HSE06@PBE run on S3SeSn4, two-dimensional (2D) nanosheet, under an in-plane biaxial strain of +0.75% (remark: doubtful) finished: CBM depth below vacuum = 3.2 eV
PBEsol+U run on manganous fluoride (MnF2), two-dimensional (2D) nanosheet finished: CBM depth below vacuum = 3.2 eV
rSCAN run on zirconium disulphide (ZrS2), two-dimensional (2D) nanosheet finished: CBM depth below vacuum = 5.3 eV
DFT-PBE run on GeSSe, two-dimensional (2D) nanosheet, lattice fixed to that of SnSSe (remark: doubtful) finished: CBM depth below vacuum = 6.2 eV
HSE06@PBE run on germanium(II) selenide (GeSe), two-dimensional (2D) nanosheet finished: CBM depth below vacuum = 3.2 eV
SCAN run on Br4HgZn, two-dimensional (2D) nanosheet, under an in-plane biaxial strain of +2.4% finished: CBM depth below vacuum = 5.0 eV
PBE+SOC run on AsSSbTe2, two-dimensional (2D) nanosheet, under an in-plane biaxial strain of +1% finished: CBM depth below vacuum = 4.5 eV
HSE06@PBE run on GaInSe2, two-dimensional (2D) nanosheet, lattice fixed to that of InGaS2 (remark: doubtful) finished: CBM depth below vacuum = 3.7 eV
DFT-PBEsol run on NiBr2, sheet finished: CBM depth below vacuum = 5.2 eV
PW91 run on Ga2In2SSe3, two-dimensional (2D) nanosheet, under an in-plane biaxial strain of +4.8% (remark: doubtful) finished: CBM depth below vacuum = 5.1 eV
HSE06@PBE run on plumbous oxide (PbO), two-dimensional (2D) nanosheet, under an in-plane biaxial strain of +0.5% finished: CBM depth below vacuum = 1.8 eV
DFT-PBE run on BiSb3Te6, two-dimensional (2D) nanosheet, under an in-plane biaxial strain of +2% finished: CBM depth below vacuum = 4.7 eV
HSE06@PBE run on diantimony tritelluride (Sb2Te3), two-dimensional (2D) nanosheet finished: CBM depth below vacuum = 4.2 eV
RPBE run on Ge2SSe3, two-dimensional (2D) nanosheet finished: CBM depth below vacuum = 5.5 eV
DFT (LDA) run on Br2GeLa2, two-dimensional (2D) nanosheet, under an in-plane biaxial strain of +2.4% finished: CBM depth below vacuum = 4.3 eV
HSE06@PBE run on BiSbSe3, two-dimensional (2D) nanosheet finished: CBM depth below vacuum = 4.8 eV
DFT-PBEsol run on MgP2SnS6, sheet finished: CBM depth below vacuum = 4.0 eV
PBEsol+U run on copper dichloride (CuCl2), two-dimensional (2D) nanosheet, uniaxial strain of -1.5% in the sheet plane, transverse to the shortest primitive vector (remark: doubtful: it relaxed to a cell whose proportions differ from the given one's by over 8%) finished: CBM depth below vacuum = 6.0 eV
PBEsol+D3(BJ) run on IPZn2, two-dimensional (2D) nanosheet, lattice fixed to that of Zn2PBr (remark: doubtful) finished: CBM depth below vacuum = 2.1 eV
DFT-PBEsol run on arsenious sulfide (As2S3), two-dimensional (2D) nanosheet, uniaxial strain of +2% in the sheet plane, transverse to the shortest primitive vector finished: CBM depth below vacuum = 3.9 eV
SCAN run on InS, sheet finished: CBM depth below vacuum = 4.7 eV
DFT-PBE run on MoO6W, two-dimensional (2D) nanosheet, uniaxial strain of -1% in the sheet plane, transverse to the shortest primitive vector (remark: doubtful) finished: CBM depth below vacuum = 7.7 eV
DFT-HSE06 run on CdI2, sheet finished: CBM depth below vacuum = 3.6 eV
DFT-r2SCAN run on SnScSbTe4, sheet (remark: doubtful) finished: CBM depth below vacuum = 3.9 eV